Calculated properties

When CdBe3S2Te2 (space group R3m) is calculated with DFT (PBE), the energy of formation is -0.52 eV/atom. When GaInO3 (space group R-3) is calculated with DFT (PBE) (remark: doubtful: it includes the strain energy of another functional's geometry), the energy of formation is -1.60 eV/atom. We ran PET-OMat-S (machine-learned potential) on NbTaAsP (space group Imm2) and found that its energy of formation is -0.77 eV/atom. We ran PBE+D3(BJ) on a sheet of aluminum vanadium selenide (AlVSe4) (space group P2/m) (layer number N = 1) and found that its energy of formation is -0.49 eV/atom. We ran DFT (PBEsol) on nickel germanide (Ni3Ge2) (space group P-6m2) and found that its energy of formation is -0.31 eV/atom. We ran DFT (PBEsol) on Cd3SeTe2 (space group Imm2) (remark: doubtful: it includes the strain energy of another functional's geometry) and found that its energy of formation is -0.42 eV/atom. When zirconium titanium silicide (ZrTiSi4) (space group F222) is calculated with SevenNet-0 (machine-learned potential), the energy of formation is -0.58 eV/atom. We ran PET-OMat-S (machine-learned potential) on TaNbW2S8 (space group Pmm2) (remark: doubtful: it includes the strain energy of another functional's geometry) and found that its energy of formation is -0.90 eV/atom.